DFT results

| Formula | Space group | Method | Calculated band gap E_g [eV] |
|---|---|---|---|
| MnCo3Pd2Ni2 | P-4m2 | HSE06 | 0.00 |
| MgLa2HfO6 | R-3 | GW (G0W0@HSE06) | 7.05 |